Simulation summary

We ran r2SCAN meta-GGA on the europium beryllium hydride EuBeH4 (Pnma) and found that its E_hull is 0.0 meV/atom, its atomization energy per atom is 3.07 eV atom⁻¹ and its density is 4.68 g/cc.